First-principles data

Crystal, Case, Theory, Ni partial atomic charge (IAO) [e], Mean intrinsic atomic orbital charge per imidazole ligand [e], Mean IAO partial charge on the H₂O ligands [e], IAO partial charge of the most positively charged hydrogen atom [e], Spin population ρs(Ni)
[Ni(C3H4N2)3(H2O)3]2+ in water, "octahedral, triplet, ligand bound by 3 ring N, protonated at ring N ×3; ligand, in any protonation state: imidazole", ωB97M-V/SMD//B3LYP-D4 with no outer waters, 1.35, 0.13, 0.08, 0.427, 1.74